Pd2CuGa (P4/mmm) was studied in PET-OMat-S (machine-learned potential), where its second-order elastic constant C44 equals 72.02 GPa, its VRH Poisson's ratio equals 0.333, its isotropic aggregate VP equals 4.684 km/s, its S-wave velocity of the polycrystalline material equals 2.345 km/s and its elastic Debye temperature θD equals 323.6 K.

Within MACE-MPA-0 (machine-learned potential), AcOH (R-3m) is found to have a second-order elastic constant C44 of 24.99 GPa, a VRH Poisson's ratio of 0.300, an isotropic aggregate VP of 3.568 km/s, a S-wave velocity of the polycrystalline material of 1.907 km/s and an elastic Debye temperature θD of 241.0 K.